{"formula": "m-Hf0.5Zr0.5O2 (P21/c)", "case": "clamped to the polar phase's (111) plane at 0% biaxial strain, in its own lowest orientation, one quasi-random Hf16Zr16O64 cell", "xc": "r²SCAN+rVV10", "remark": "the monoclinic phase is strongly distorted", "unit-cell volume per cation site [Å^3]": 35.29, "in-plane film stress, averaged over the two in-plane directions (tensile > 0) [GPa]": 3.1}
{"formula": "GaN (wurtzite), Zn content 33.3% and Ta content 16.7% of cation sites", "case": "stress-free, one quasi-random Ga24Zn16Ta8N48 cell, lowest unconstrained path found for polarization reversal in 48 formula units", "xc": "r²SCAN+rVV10", "volume per cation at the transition state [Å^3]": 24.50, "c/a at the transition state": 1.619, "computed E_gap (at the transition state) [eV]": 1.61}
{"formula": "ZrO2 (polar orthorhombic, No. 29) doped with Ga and Nb on 3.12% and 3.12% of the cation sites respectively", "case": "stress-free, one quasi-random Zr30GaNbO64 cell, uniform polarization reversal with the polar and spacer layers swapping roles", "xc": "r²SCAN+rVV10", "remark": "the band's highest image may be no saddle; another path to the same state is lower", "volume per cation at the transition state [Å^3]": 36.54, "computed E_gap (at the transition state) [eV]": 4.08}
{"formula": "wurtzite Al0.75Sc0.25N with B on 8.33% of the cation sites", "case": "stress-free, one quasi-random Al32Sc12B4N48 cell, lowest unconstrained path found for polarization reversal in 48 formula units", "xc": "r²SCAN+rVV10", "volume per cation at the transition state [Å^3]": 21.91, "c/a at the transition state": 1.502, "computed E_gap (at the transition state) [eV]": 2.91}
{"formula": "tetragonal (P42/nmc) ZrO2 with Sr on 3.12% of the cation sites and compensating vacancies on 1.56% of the O sites", "case": "clamped to the polar phase's (111) plane at +1% biaxial strain, in its own lowest orientation, one quasi-random Zr31SrO63 cell", "xc": "r²SCAN+rVV10", "unit-cell volume per cation site [Å^3]": 34.24, "in-plane film stress, averaged over the two in-plane directions (tensile > 0) [GPa]": 2.4}
{"formula": "polar orthorhombic Hf0.5Zr0.5O2 (space group 29) with cation-site Co at 9.38% and compensating O vacancies on 4.69% of the O sublattice", "case": "stress-free, one quasi-random Zr15Hf14Co3O61 cell", "xc": "r²SCAN+rVV10", "unit-cell volume per cation site [Å^3]": 33.22, "average polar distortion amplitude per anion, measured from the fluorite positions [Å]": 0.229, "total magnetic moment of the cell (spin only, ferromagnetic initialization) [μ_B]": 9}
{"formula": "polar orthorhombic (Pca2_1) HfO2, Ce on 12.5% of cation sites, dopants filling adjacent cation planes in turn, planes normal to the polar phase's c axis", "case": "stress-free, Hf28Ce4O64 cell, uniform polarization reversal through the tetragonal structure", "xc": "r²SCAN+rVV10", "volume per cation at the transition state [Å^3]": 34.05, "computed E_gap (at the transition state) [eV]": 2.49}
{"formula": "antipolar Pbca-Hf0.5Zr0.5O2 with 6.25% of the host cations replaced by yttrium and 1.56% of the oxygen sites left vacant to compensate", "case": "clamped to the polar phase's (001) plane at 0% biaxial strain, in its own lowest orientation, one quasi-random Hf15Zr15Y2O63 cell", "xc": "r²SCAN+rVV10", "unit-cell volume per cation site [Å^3]": 33.79, "in-plane film stress, averaged over the two in-plane directions (tensile > 0) [GPa]": 1.6}